Calculated properties

| Compound | System | Theory | Remark | Result |
|---|---|---|---|---|
| H-saturated Si(100)-2×1 (two H per dimer, one on each Si) | band of the bend of SiH bonded to three Si (2 modes per cell) at the reacting site before the step Si-H* + SiMe3(NMe2) → Si-SiMe3* + HNMe2, 1.2 nm² cell | DFT (PBEsol) | not checked against measurements | I_IR per cell (E ⊥ surface) 0.2 km/mol |
| SiO2(101) (α-cristobalite, 4.9 single silanols/nm²) | band of the bend of OH bonded to Si (mixed with the motion of the slab's own bonds; Si-O stretch of OH bonded to Si; 2 modes per cell) at the reacting site before the step O-H* + GaMe3 → O-GaMe2* + CH4, 1.6 nm² cell | DFT (PBEsol) | not checked against measurements; rough, from few k-points | I_IR per cell (in-plane, x + y) 110 km/mol |
| bare AlN(10-10) | band of the umbrella of CH3 bonded to N (mixed with the antisymmetric deformation of CH3 bonded to N; antisymmetric deformation of CH3 bonded to Si; the higher in wavenumber of 2 such; one mode per cell) at the reacting site after the step SiMe3(NMe2) → SiMe3* + NMe2*, 0.9 nm² cell | DFT (PBEsol) | not checked against measurements; the product may have lower forms | I_IR per cell (E ⊥ surface) 1.5 km/mol |
| hydroxylated α-Al2O3(0001) (15.3 bridging OH/nm²) | band of the Al-O stretch of OH bonded to two Al (3 modes per cell) at the reacting site after the step O-H* + Hf(MeCp)2Me(OMe) → O-Hf(MeCp)2(OMe)* + CH4, 1.4 nm² cell | DFT (PBEsol) | not checked against measurements; the product may have lower forms; rough, from few k-points | I_IR per cell (in-plane, x + y) 1000 km/mol |
| β-Si3N4(0001) surface terminated with 6.0 NH2 and 6.0 NH per nm² | band of the Si-N stretch of NH2 bonded to Si (mixed with the motion of the slab's own bonds; skeletal bend at Si bonded to four N; 9 modes per cell), 1.5 nm² cell | r²SCAN+rVV10 | not checked against measurements | I_IR per cell (E ⊥ surface) 200 km/mol |
| (OH + H)/Ge(100)-(2×1) with one pair on every dimer and all pairs oriented alike along the row | band of the umbrella of CH3 bonded to N (6 modes per cell) at the reacting site after the step O-H* + Hf(NMe2)4 → O-Hf(NMe2)3* + HNMe2, 1.3 nm² cell | r²SCAN+rVV10 | not checked against measurements; this method's intensities are noisy on Si and Ge, and weak ones by twofold or more; the product may have lower forms | I_IR per cell (E ⊥ surface) 3.2 km/mol |
| hydroxylated monoclinic HfO2(-111), with 2.3 terminal OH and 2.3 bridging OH per nm² | band of the torsion of OH bonded to Hf (one mode per cell) at the reacting site before the step O-H* + HfBr4 → O-HfBr3* + HBr, 1.3 nm² cell | rev-vdW-DF2 | not checked against measurements | I_IR per cell (E ⊥ surface) 16 km/mol |
| hydroxylated bixbyite In2O3(111) slab carrying 3.4 bridge-bonded OH per nm² | band of the In-O stretch of OH bonded to Hf and In (mixed with the skeletal bend at Hf bonded to three Cl and two O; skeletal bend at OH bonded to three In; one mode per cell) at the reacting site after the step O-H* + HfCl4 → O-HfCl3* + HCl, 1.8 nm² cell | DFT (PBEsol) | not checked against measurements; the product may have lower forms; less sure, as it couples to atoms that were held | I_IR per cell (E ⊥ surface) 17 km/mol |